Computed values

With r2SCAN + Boltzmann transport with a constant mean free path, we obtain for Ni₂Zn₃Ge (space group Fd3̄m) (r2SCAN structure) (remark: this method missed its lab check) an ordinary weak-field Hall coefficient at 295 K (negative if electron-like) of 2.29 ×10⁻¹⁰ m³/C.
With r2SCAN + Boltzmann transport with a constant mean free path, we obtain for TlCu₂Te₂ (space group I4/mmm) (r2SCAN structure) (remark: this method missed its lab check; the mean Hall coefficient's sign depends on the scattering that is assumed; the bands' parts of the mean Hall coefficient nearly cancel, so unequal scattering could change even its sign; so anisotropic that a polycrystal's value can lie far from the mean) an ordinary weak-field Hall coefficient at 295 K (negative if electron-like) (field along a) of -0.833 ×10⁻¹⁰ m³/C, an ordinary weak-field Hall coefficient at 295 K (negative if electron-like) (field along c) of 5.31 ×10⁻¹⁰ m³/C and an ordinary weak-field Hall coefficient at 295 K (negative if electron-like) (averaged over directions) of 1.22 ×10⁻¹⁰ m³/C.
With r2SCAN + Boltzmann transport with a constant mean free path, we obtain for BaGaGe (space group P63/mmc) (r2SCAN structure) (remark: this method missed its lab check; a component's sign depends on the scattering that is assumed) an ordinary weak-field Hall coefficient at 295 K (negative if electron-like) (field along a) of -1.10 ×10⁻¹⁰ m³/C, an ordinary weak-field Hall coefficient at 295 K (negative if electron-like) (field along c) of -7.37 ×10⁻¹⁰ m³/C and an ordinary weak-field Hall coefficient at 295 K (negative if electron-like) (averaged over directions) of -3.19 ×10⁻¹⁰ m³/C.
With r2SCAN with spin–orbit coupling + Boltzmann transport with a constant mean free path, we obtain for Lu₅Pb₃ (space group P6₃/mcm) (r2SCAN structure) (remark: the same calculation in r2SCAN missed its lab check) an ordinary weak-field Hall coefficient at 295 K (negative if electron-like) (field along a) of -13.7 ×10⁻¹⁰ m³/C, an ordinary weak-field Hall coefficient at 295 K (negative if electron-like) (field along c) of -5.87 ×10⁻¹⁰ m³/C and an ordinary weak-field Hall coefficient at 295 K (negative if electron-like) (averaged over directions) of -11.1 ×10⁻¹⁰ m³/C.
With HSE06 + Boltzmann transport with a constant mean free path, we obtain for Cu3Au-type LiAu₃ (r2SCAN structure) (remark: the same calculation in r2SCAN missed its lab check; the mean Hall coefficient's sign depends on the scattering that is assumed) an ordinary weak-field Hall coefficient at 295 K (negative if electron-like) of -0.882 ×10⁻¹⁰ m³/C.
Calculations on Nb₄NiSi (space group P4/mcc) (r2SCAN structure) with r2SCAN with spin–orbit coupling + Boltzmann transport with a constant mean free path (remark: the same calculation in r2SCAN missed its lab check; so anisotropic that a polycrystal's value can lie far from the mean) yield an ordinary weak-field Hall coefficient at 295 K (negative if electron-like) (field along a) of 1.79 ×10⁻¹⁰ m³/C, an ordinary weak-field Hall coefficient at 295 K (negative if electron-like) (field along c) of 7.03 ×10⁻¹⁰ m³/C and an ordinary weak-field Hall coefficient at 295 K (negative if electron-like) (averaged over directions) of 3.53 ×10⁻¹⁰ m³/C.
With r2SCAN with spin–orbit coupling + Boltzmann transport with a constant relaxation time, we obtain for LiMgPdSn (space group F4̄3m) (r2SCAN structure) (remark: the same calculation in r2SCAN missed its lab check on Hall coefficients for a constant mean free path) an ordinary weak-field Hall coefficient at 295 K (negative if electron-like) of 2.05 ×10⁻¹⁰ m³/C.
With HSE06 + Boltzmann transport with a constant mean free path, we obtain for Rh₆Sn₄B (space group P6₃/mmc) (r2SCAN structure) (remark: the same calculation in r2SCAN missed its lab check; a component's sign depends on the scattering that is assumed; so anisotropic that a polycrystal's value can lie far from the mean) an ordinary weak-field Hall coefficient at 295 K (negative if electron-like) (field along a) of 9.24 ×10⁻¹⁰ m³/C, an ordinary weak-field Hall coefficient at 295 K (negative if electron-like) (field along c) of -0.710 ×10⁻¹⁰ m³/C and an ordinary weak-field Hall coefficient at 295 K (negative if electron-like) (averaged over directions) of 5.92 ×10⁻¹⁰ m³/C.